r2SCAN+rVV10 gives half-Heusler HfPtSn a formation energy of -1.09 eV per atom.
r2SCAN meta-GGA gives MoNiB2 (Pnma) a formation energy of -0.41 eV per atom.
r2SCAN+rVV10 predicts that RbLaS2 (R-3m) has a formation energy of -2.19 eV per atom.
r2SCAN meta-GGA predicts that Sn3P4 (tin phosphide) (No. 14) has a formation energy of -0.03 eV per atom.